DFT results

According to r2SCAN, HfZrGe2O8 [C2/m] has a ⟨d⟩ from the Ge site to its 7 NNs of 2.088 Å.